Calculated properties

- (11$\bar{2}$0) C$_{2}$InNb$_{4}$P surface (space group P$\bar{6}$m2), film thickness 8.0 Å: r²SCAN surface formation energy 2.45 J m-2
- magnesium metavanadate (space group C2/m), Se$_{\mathrm{V}}$ center, substituted fraction x = 1/6: LDA+U net spin magnetic moment per cell 0.999 μB, maximum local spin moment 0.185 μB
- ordered Ge$_{3.5}$Si$_{2.5}$C (space group R3m): GAM density of states within about 0.4 eV of the Fermi energy 0.070 states/eV per atom
- (110) MnPd$_{4}$Ti$_{3}$ surface (space group P4/mmm), film thickness 10.9 Å: r²SCAN (remark: doubtful) density of states within about 0.2 eV of the Fermi energy 0.742 states/eV per atom, near-E$_{F}$ spin polarization -27.41 %, maximum local spin moment 3.536 μB
- HfN$_{3}$Y$_{2}$ (space group I4/mmm), Ta$_{\mathrm{Y}}$ center, substituted fraction x = 1/10: GGA-PBEsol ΔE$_{sub}$ 1.40 eV
- Ti$_{2}$W (space group P$\bar{3}$m1), Nb$_{\mathrm{Ti}}$ center, substituted fraction x = 1/36: r2SCAN+SOC density of states within about 0.4 eV of the Fermi energy 1.300 states/eV per atom
- (001) dibarium germanate surface (space group I4/mmm), film thickness 6.5 Å: HSE ionization energy 3.81 eV
- HfLa$_{2}$ (space group Immm): MS0 density of states within about 0.4 eV of the Fermi energy 1.384 states/eV per atom
- PtPd3Ni4Si8 (space group Pm), Al substituting for Ni (10-fold site), 1 in 8: HSE density of states within about 0.4 eV of the Fermi energy 0.232 states/eV per atom
- (001) C$_{2}$FeY$_{2}$ surface (space group C2/m), film thickness 5.6 Å: HSE12s magnetization M 0.41 μ_B/atom
- F$_{8}$HfSn$_{2}$, Ga$_{\mathrm{Sn}}$ center in a sheet, substituted fraction x = 1/8: HSE ΔE$_{sub}$ 1.01 eV
- AlAu$_{2}$La$_{2}$ (space group P4/mbm), neutral Va$_{\mathrm{Au}}$ center, 30-atom simulation cell, with respect to the elemental phases: vdW-DF3-opt2 (remark: doubtful: it includes the strain energy of another functional's geometry) E$_{f}$ 1.81 eV